transition-state theory on rev-vdW-DF2//r2SCAN+rVV10 predicts that the reaction triazole → C2H2N3* + H* (by C-H scission; triazole = 1,2,4-triazole) on bare copper(111) (supercell area 0.88 nm², p_gas = 10 Pa) (remark: this method missed its lab check on sticking probabilities; with estimated vibrations) has a log10 of the rate constant of the reaction from the adsorbed state in s⁻¹ (250 °C) of 2.4. transition-state theory on optB88-vdW//r2SCAN+rVV10 predicts that the reaction [C4H9S]* + Ru(cymene)(chd) → [C4H9S]Ru(cymene)* + chd (Ru(cymene)(chd) = (1,3-cyclohexadiene)(p-cymene)ruthenium) at a full inhibitor layer of butanethiol (bound by BuSH → C4H9S* + ½ H2; 5.7 per nm²) on bare ruthenium(0001) (supercell area 1.57 nm², p_gas = 10 Pa) (remark: not checked against measurements; from a constrained structure, not a true saddle; with estimated vibrations) has a log10 of the rate constant of the reaction from the adsorbed state in s⁻¹ (250 °C) of -64.3. transition-state theory on rev-vdW-DF2//r2SCAN+rVV10 predicts that the reaction O-H* + MoO2Cl2 → O-MoO2Cl* + HCl at a full inhibitor layer of (dimethylamino)trimethylsilane (bound by SiMe3(NMe2) + H* → SiC3H9* + C2H7N; 3.0 per nm²) on hydroxylated (1̄11) surface of monoclinic ZrO₂, with 4.5 bridging OH groups per nm² (supercell area 1.33 nm², p_gas = 10 Pa) (remark: not checked against measurements; from a constrained structure, not a true saddle; the top may be a constrained point on the way into the layer; with estimated vibrations) has a log10 of the rate constant of the reaction from the adsorbed state in s⁻¹ (400 °C) of 1.6. transition-state theory on HSE06-D3(BJ)//r2SCAN+rVV10 predicts that the reaction O-[C3H7Cl2Si]* + MoO2Cl2 → O-MoOCl2(O[C3H7Cl2Si])* at a full inhibitor layer of trichloro(propyl)silane (bound by Si(nPr)Cl3 + H* → SiC3H7Cl2* + HCl; 2.7 per nm²), less one molecule per cell, on amorphous Al2O3 with 7.2 OH per nm² (1.11 nm² cell, gas at 10 Pa) (remark: not checked against measurements; from a constrained structure, not a true saddle; one patch of a glass that a learned potential made; the slab has a lower form; with estimated vibrations) has a log10 of the rate constant of the reaction from the adsorbed state in s⁻¹ (400 °C) of 4.5. transition-state theory on HSE06-D3(BJ)//r2SCAN+rVV10 predicts that the reaction HCOOH → CH2O2(CH3)* (in which the surface's Si-C bond parts, with what it took from the surface in brackets) on methylated a-SiO₂ representing SiOCH, with surface densities of 2.8 nm⁻² for Si-CH₃ and 1.4 nm⁻² for OH (supercell area 1.45 nm², p_gas = 10 Pa) (remark: r2SCAN+rVV10 missed its lab check on sticking probabilities; one patch of a glass that a learned potential made; the slab may have a lower form; with estimated vibrations) has a log10 of the rate constant of the reaction from the adsorbed state in s⁻¹ (250 °C) of -19.4. transition-state theory on rev-vdW-DF2//r2SCAN+rVV10 gives the reaction Hf(OtBu)4 → Hf(OtBu)3* + OtBu* (Hf(OtBu)4 = tetrakis(tert-butoxo)hafnium) at a full inhibitor layer of bis(dimethylamino)dimethylsilane (bound by SiMe2(NMe2)2 → SiC4H12N* + C2H6N*; 1.3 per nm²) on bare tungsten(110) (supercell area 1.48 nm², p_gas = 10 Pa) (remark: not checked against measurements; from a constrained structure, not a true saddle; the inhibitors move aside, over an unknown barrier; with estimated vibrations) a log10 of the rate constant of the reaction from the adsorbed state in s⁻¹ (250 °C) of -22.1. transition-state theory on optB88-vdW//r2SCAN+rVV10 gives the reaction Si-H* + PCl3 → Si-PCl2* + HCl on H/Si(110) (1 H on each first-layer Si) (supercell area 1.25 nm², p_gas = 10 Pa) (remark: r2SCAN+rVV10 missed its lab check on sticking probabilities; with estimated vibrations) a log10 of the rate constant of the reaction from the adsorbed state in s⁻¹ (250 °C) of -4.6. transition-state theory on optB88-vdW//r2SCAN+rVV10 predicts that the reaction [C5H9O2]* + HfCp(NMe2)3 → NMe2* + [C5H9O2]Hf(C5H5)(NMe2)2 (HfCp(NMe2)3 = (cyclopentadienyl)tris(dimethylamido)hafnium) at a full inhibitor layer of pivalic acid (bound by tBuCOOH + NH2* → C5H9O2* + NH3; 3.4 per nm²), less one molecule per cell, on amorphous Si₃N₄ with surface densities of 4.3 NH₂ and 4.3 NH per nm² (supercell area 1.16 nm², p_gas = 10 Pa) (remark: not checked against measurements; from a constrained structure, not a true saddle; its edge-sharing tetrahedra may be unusually reactive; one patch of a glass that a learned potential made; the slab has a lower form; with estimated vibrations) has a log10 of the rate constant of the reaction from the adsorbed state in s⁻¹ (250 °C) of -32.7. transition-state theory on rev-vdW-DF2//r2SCAN+rVV10 predicts that the reaction Si2H6 → SiH3* + SiH3* on clean p(2×2)-reconstructed Si₀.₅Ge₀.₅(100) surface with asymmetric dimers (supercell area 1.22 nm², p_gas = 10 Pa) (remark: this method missed its lab check on sticking probabilities; a lower path may exist; one random arrangement of the alloy; with estimated vibrations) has a log10 of the rate constant of the reaction from the adsorbed state in s⁻¹ (250 °C) of 4.5. transition-state theory on rev-vdW-DF2//r2SCAN+rVV10 gives the reaction O-[C6H11]* + HfCl4 → O-HfCl3* + [C6H11]Cl at a full inhibitor layer of 3-hexyne (bound by hexyne + H* → C6H11*; 2.5 per nm²) on amorphous HfO₂ film surface with an areal OH density of 6.7/nm² (supercell area 1.19 nm², p_gas = 10 Pa) (remark: not checked against measurements; from a constrained structure, not a true saddle; one patch of a glass that a learned potential made; with estimated vibrations) a log10 of the rate constant of the reaction from the adsorbed state in s⁻¹ (250 °C) of -5.5. transition-state theory on optB88-vdW//r2SCAN+rVV10 predicts that the reaction HfCl4 → HfCl3* + Cl* at a full inhibitor layer of butanal (bound by butanal → C4H7O* + ½ H2; 5.6 per nm²), less one molecule per cell, on bare TiN(100) (1.78 nm² cell, gas at 10 Pa) (remark: not checked against measurements; from a constrained structure, not a true saddle; other bonds change too; with estimated vibrations) has a log10 of the rate constant of the reaction from the adsorbed state in s⁻¹ (250 °C) of 11.6, a log10 of the reverse rate constant in s⁻¹ (250 °C) of 0.5 and a log10 of the forward rate per site in s⁻¹, ignoring the reverse reaction (250 °C) of 2.9. transition-state theory on rev-vdW-DF2//r2SCAN+rVV10 predicts that the reaction Mo(CO)5* + H2 → Mo(CO)4(H2)* + CO on a-TiO₂ (4.1 OH nm⁻²) with adsorbed Mo(CO)₅ formed from Mo(CO)₆ by release of CO (supercell area 1.46 nm², p_gas = 10 Pa) (remark: not checked against measurements; one patch of a glass that a learned potential made; the ligand could probably leave far faster unaided) has a log10 of the rate constant of the reaction from the adsorbed state in s⁻¹ (250 °C) of 2.6. transition-state theory on optB88-vdW//r2SCAN+rVV10 gives the reaction [CH3O]* + Hf(NMe2)4 → NMe2* + [CH3O]Hf(NMe2)3 (Hf(NMe2)4 = tetrakis(dimethylamido)hafnium) at a full inhibitor layer of trimethoxy(propyl)silane (bound by Si(nPr)(OMe)3 → SiC5H13O2* + CH3O*; 1.3 per nm²) on bare C54-TiSi2(001) (1.57 nm² cell, gas at 10 Pa) (remark: not checked against measurements; a higher saddle may lie on the way; an unconfirmed saddle; the slab has a lower form; with estimated vibrations) a log10 of the rate constant of the reaction from the adsorbed state in s⁻¹ (250 °C) of -3.0. transition-state theory on ωB97M-V//r2SCAN+rVV10 gives the reaction O-[C5H13O2Si]* + HfCl4 → O-HfCl3* + [C5H13O2Si]Cl at a full inhibitor layer of trimethoxy(propyl)silane (bound by Si(nPr)(OMe)3 + H* → SiC5H13O2* + CH4O; 1.6 per nm²), less one molecule per cell, on amorphous Ta₂O₅ film surface with an areal OH density of 4.7/nm² (supercell area 1.27 nm², p_gas = 10 Pa) (remark: not checked against measurements; one patch of a glass that a learned potential made; the slab has a lower form; with estimated vibrations) a log10 of the rate constant of the reaction from the adsorbed state in s⁻¹ (250 °C) of -9.7. transition-state theory on optB88-vdW//r2SCAN+rVV10 predicts that the reaction HfCl4 → HfCl3* + Cl* at a full inhibitor layer of (dimethylamino)trimethylsilane (bound by SiMe3(NMe2) + H* → SiC3H9* + C2H7N; 3.4 per nm²) on amorphous InGaZnO₄ film surface with an areal OH density of 6.9/nm² (supercell area 1.16 nm², p_gas = 10 Pa) (remark: not checked against measurements; from a constrained structure, not a true saddle; one patch of a glass that a learned potential made; the slab has a lower form; with estimated vibrations) has a log10 of the rate constant of the reaction from the adsorbed state in s⁻¹ (250 °C) of -3.3. transition-state theory on optB88-vdW//r2SCAN+rVV10 gives the reaction aniline → C6H6N* + H* (by C-H scission, with the H going to the surface's O) on Mo(110) + (2×1)-O(3-fold hollow) at θ = 1/2 (supercell area 1.12 nm², p_gas = 10 Pa) (remark: r2SCAN+rVV10 missed its lab check on sticking probabilities; with estimated vibrations) a log10 of the rate constant of the reaction from the adsorbed state in s⁻¹ (250 °C) of 2.5.